crystal & space group & system & theory & result \\
\hline
Ge4Hf4PdPt3 & P-43m & lattice fixed to that of Ti4PdPt3Ge4 & PBEsol & calculated smallest direct gap 1.033 eV \\
Be2Bi3PSi2 & C2 & - & r²SCAN & mean electron mass 0.35 m_e \\
Al2MgSSe3 & Cm & - & r²SCAN & static permittivity 7.4 \\
Ir5Re & Cmmm & - & PBEsol & lowest optical phonon at the zone centre (negative if imaginary) 114.3 cm⁻¹ \\